crystal, space group, case, method, result
TiSi2, Cmcm, "iodine interstitial migration, in its stable configuration I displaces Si and occupies its site, at the highest-energy transition state for 3D diffusion, I coordinated by 2 Ti and 5 Si, host Si off its regular sites", r²SCAN, "ħω of I (softer of two modes perpendicular to the path, fixed host) 22 meV; vibrational quantum of I for the higher of two modes orthogonal to the reaction coordinate (rigid host) 32 meV"
RhSi, Pnma, "I trapped at a vacancy of Si, I coordinated by 6 Rh and 4 Si", r²SCAN, "lowest of the three local vibrational mode energies of I (host atoms fixed) 21 meV; I vibrational energy ħω (middle of three modes, frozen host lattice) 23 meV; highest of the three localised-mode energies of iodine (frozen host) 25 meV"
TaN, P-6m2, "I trapped at a vacancy of Ta, I coordinated by 6 N and 8 Ta", r²SCAN, "lowest of the three local vibrational mode energies of I (host atoms fixed) 19 meV; I vibrational energy ħω (middle of three modes, frozen host lattice) 20 meV; highest of the three localised-mode energies of iodine (frozen host) 20 meV"